First-principles data

## CKNO (space group No. 160)
GGA-PBEsol results
ε_s: 4.1

## LiAlPb2O6 (space group R3)
r²SCAN results
ε_s: 15.4

## chalcopyrite MgP2Sn, +3.6% [110] uniaxial strain
r²SCAN results
ε_s: 10.8

## AsLi3O4 (space group No. 121)
GGA-PBEsol results
ε_s: 5.9

## magnesium mercury sulfide MgHgS2 (space group No. 160)
GGA-PBEsol results
remark: doubtful
ε_s: 12.4

## As3Cs4PSi2 (space group No. 8)
r²SCAN results
ε_s: 9.5

## BrI2K3 (space group No. 164)
GGA-PBEsol results
ε_s: 5.5

## strontium zirconium lead oxide Sr4ZrPb3O12 (space group No. 2), biaxially strained by -0.8% in the (010) plane
r²SCAN results
ε_s: 21.4